Crystal & Space group & System & Theory & Remark & ¹⁷O Fermi contact term [MHz] & ¹⁷O anisotropic HFCC A$_{aniso}$ (A∥ = A$_{iso}$ + 2A_aniso) [MHz] & Electric quadrupole interaction constant eQV_zz/h of O-17 [MHz] & Atomic spin population (Voronoi partitioning) [electrons] \\
\hline
monoclinic ZrO$_2$ & P2$_1$/c, No. 14 & Y$_{\mathrm{Zr}}$–Nb$_{\mathrm{Zr}}$ center, charge +1, spin 1/2, about C1 symmetry, nucleus: O with 3 Zr at 2.07 to 2.19 Å, 2.68 Å from the atom with the most spin & PBEsol on HSE06 geometries & - & -6.74 & -14.2 & 1.12 & 0.092 \\
HfO2 & Pca21 & Ti on Hf's site, charge -1, spin 1/2, about C1 symmetry, nucleus: O with 3 Hf at 2.09 to 2.20 Å and 1 Ti at 2.18 Å, 2.18 Å from the atom with the most spin & PBEsol on HSE06 geometries & the electron may be partly the host's own & 2.33 & -2.42 & -1.50 & 0.017 \\